DFT results

compound  space group  case  method  result
intermetallic CaPdAl₆  P4/mmm, #123  under biaxial strain of -0.8% in the (001) plane  SG4  frequency of the lowest Γ-point optical mode (negative values denote imaginary frequencies) 106.7 cm-1
Li₂TeI₆  R3̄, #148  -  optB88-vdW  theoretical min. direct gap 1.663 eV
In₂Al₂AsP₃  P3m1, #156  -  r2SCAN  ρ 3.966 g/cm3; average nearest-neighbor distance 2.447 Å; a-axis length 4.041 Å; length of lattice vector c 13.36 Å; mean bond length between the P site and its 4 nearest neighbours 2.473 Å
CN₂OS₂  P2₁2₁2₁, #19  under 1 GPa  LAK  theoretical energy gap 2.4 eV